Co(CH4N2S)2(SCN)2 (space group P-1, #2) / r²SCAN+rVV10 / DOS effective mass m_d* of the conduction band: 16 mₑ / electron effective density of states (Nc) at room temperature: 1.7e+21 per cm³ / energy separation to the next conduction band of the same spin: 0.73 eV / effective mass of holes: 5.0 mₑ / hole DOS effective mass: 6.2 mₑ / effective density of states in the valence band at room temperature: 3.9e+20 per cm³
K2Co(SeO4)2·2H2O (space group P-1, #2) / r²SCAN+U / DOS effective mass m_d* of the conduction band: 0.59 mₑ / electron effective density of states (Nc) at room temperature: 1.2e+19 per cm³ / energy separation to the next conduction band of the same spin: 0.14 eV / effective mass of holes: 26 mₑ / hole DOS effective mass: 16 mₑ / effective density of states in the valence band at room temperature: 1.7e+21 per cm³